Calculated properties

At the LAK + defect scattering theory level, the C–vacancy complex (C_i–V_Al) in Al3Cu2 [P-3m1] (V_Al on the 1a site) (remark: not checked against measurements; only metastable, as the same atoms are lower as a pair) shows a Δρ_0,avg/c in the dilute limit of 40.1 μΩ cm per at.%.
According to r²SCAN + defect scattering theory, C at a vacancy of Ni near Ni on Si's site in NiSi2 [Fm-3m] (remark: not checked against measurements; the real crystal may never be dilute in its defects; may depend on the cell's size) has a dρ_0/dc (c → 0) of 44.0 μΩ cm per at.%.
At the RPBE + defect scattering theory level, the N–vacancy complex (N_i–V_Al) in Al2Cu [I4/mcm] (remark: not checked against measurements) shows a Δρ_0,avg/c in the dilute limit of 14.5 μΩ cm per at.%.
At the RPBE + defect scattering theory level, Cl at a vacancy of Os near Os on Al's site in AlOs [Pm-3m] (remark: not checked against measurements; spin-orbit coupling would change it) shows a dρ_0/dc (c → 0) of 15.7 μΩ cm per at.%.
According to PBEsol + defect scattering theory, interstitial N next to a vacancy of Lu in Al3Lu [Pm-3m] (remark: not checked against measurements) has a dρ_0/dc (c → 0) of 22.7 μΩ cm per at.%.
At the LAK + defect scattering theory level, P on Si's site near Si on Ni's site in Ni2Si [Pnma] (replacing one 4c Ni atom whose nearest neighbor is Si at 2.29 Å) (remark: not checked against measurements; another form has nearly the same energy) shows a Δρ_0,avg/c in the dilute limit of 26.5 μΩ cm per at.%.
At the r²SCAN + defect scattering theory level, the O–vacancy complex (O_i–V_Zr) in ZrAl3 [I4/mmm] (D0₂₃ structure) (remark: not checked against measurements) shows a Δρ_0,avg/c in the dilute limit of 63.4 μΩ cm per at.%, an a-axis residual resistivity per atomic percent in the dilute limit of 47.8 μΩ cm per at.% and a Δρ_0,c per at.% in the dilute limit of 94.8 μΩ cm per at.%.
According to PBEsol + defect scattering theory, Cl on Si's site near Si on Zr's site in ZrSi2 [Cmcm] (remark: not checked against measurements; less reliable, as a host atom has left its site; another form has nearly the same energy) has a Δρ_0,avg/c in the dilute limit of 103 μΩ cm per at.%.
According to LAK + defect scattering theory, the O–vacancy complex (O_i–V_Al) in TaAl3 [I4/mmm] (Al vacancy on the 4d site, D0_22 structure) (remark: not checked against measurements; only the initial slope, as a whole at.% may add far less; spin-orbit coupling would change it) has a Δρ_0,avg/c in the dilute limit of 70.3 μΩ cm per at.%.
According to RPBE + defect scattering theory, an O interstitial defect (O_i) in TiSi2 [Cmcm] (remark: not checked against measurements) has a Δρ_0,avg/c in the dilute limit of 33.4 μΩ cm per at.%.
At the r²SCAN + defect scattering theory level, N at a vacancy of Pt near Pt on Al's site in Al2Pt [Fm-3m] (remark: not checked against measurements) shows a dρ_0/dc (c → 0) of 17.9 μΩ cm per at.%.
According to LAK + defect scattering theory, the C–vacancy complex (C_i–V_Au) in Au [Fm-3m] has a dρ_0/dc (c → 0) of 10.7 μΩ cm per at.%.
At the r²SCAN + defect scattering theory level, the N–vacancy complex (N_i–v_Al) in VAl3 [I4/mmm] (empty 2b Al site, TiAl3-type (D0_22) structure) (remark: not checked against measurements; only the initial slope, as a whole at.% may add far less; may not be converged with the cell's size) shows a Δρ_0,avg/c in the dilute limit of 71.5 μΩ cm per at.%, an a-axis residual resistivity per atomic percent in the dilute limit of 77.8 μΩ cm per at.% and a Δρ_0,c per at.% in the dilute limit of 59.1 μΩ cm per at.%.
According to LAK + defect scattering theory, the N–vacancy complex (N_i–V_Al) in ReAl6 [Cmcm] (vacancy on the 8g Al site, in a hole beside the vacant site) (remark: not checked against measurements; only the initial slope, as a whole at.% may add far less; may not be converged with the cell's size) has a Δρ_0,avg/c in the dilute limit of 91.6 μΩ cm per at.%.
At the PBEsol + defect scattering theory level, the N–vacancy complex (N_i–V_Al) in AlCu [C2/m] (Al vacancy on Wyckoff 4i, NN Cu at 2.43 Å, β = 125°) (remark: not checked against measurements; less reliable, as a host atom has left its site; probably only metastable against splitting into two defects) shows a Δρ_0,avg/c in the dilute limit of 23.6 μΩ cm per at.%.
According to PBEsol + defect scattering theory, the O–vacancy complex (O_i–V_Al) in TiAl3 [I4/mmm] (vacancy on the 2b Al site, in a hole beside the vacant site, D022 structure) (remark: not checked against measurements) has a Δρ_0,avg/c in the dilute limit of 19.4 μΩ cm per at.%.